First-principles data

When Co1 Fe1 Ni3(100) [I4mm, No. 107] (6.1 Å thin film) is calculated with EAM (force field), the specific surface energy is 2.03 J m⁻².
When Al4 Mn1(110) [I4/m, No. 87] (8.8 Å thin film) is calculated with MACE-MPA-0 (machine-learned potential), the specific surface energy is 1.36 J m⁻².